Simulation summary

Within PBE0-D3(BJ)//ωB97X-D3(BJ), the gas-phase dissociative ionization e⁻ + TaO(OH)(OtBu)2 → TaO(OtBu)2 + OH⁺ + 2 e⁻ (remark: not checked against measurements) is found to have a thermodynamic energy threshold E$_{thr}$ at 0 K of 18.34 eV.